vdW-DF2 predicts that As replacing Ge in GaGeSb (P-3m1) (1 out of 8) has a ΔE_sub of 0.2 eV.
LDA gives Al replacing In in In2Ga4As3Sb3 (P31m) (1 out of 6) (remark: doubtful: it includes the strain energy of another functional's geometry) a ΔE_sub of -0.3 eV.
PET-OMat-S (machine-learned potential) predicts that Na substituting for Ag (site 1 of 3) in Ag2SnSe3 (Fdd2) (1 in 8) has a ΔE_sub of -1.5 eV.
r²SCAN predicts that Zn replacing Co in CoSi4 (I4/mmm) (1 out of 5) has a ΔE_sub of 3.9 eV.
MS0 gives Cu replacing Ir in MgTaIrZn (F-43m) (1 out of 8) (remark: doubtful: the cell isn't fully relaxed) a ΔE_sub of 2.0 eV.
PET-OMat-S (machine-learned potential) predicts that Zn replacing Mo in gamma-MoC (P-6m2) (1 out of 18) has a ΔE_sub of 3.6 eV.
r²SCAN predicts that Y replacing La in orthorhombic LaInO3 (Pnma) (1 out of 8) has a ΔE_sub of 0.0 eV.
r²SCAN gives P replacing O in Fe2O3 (R-3c) (1 out of 24) a ΔE_sub of -0.4 eV.